DFT results

crystal; space group; theory; remark; conduction-band effective mass [m0]
LiCrBr₄; P2/m, no. 10; PBEsol+SOC; -; 1.06
Ge₂SbAsF₁₀; P1, no. 1; r2SCAN+rVV10; doubtful; 1.17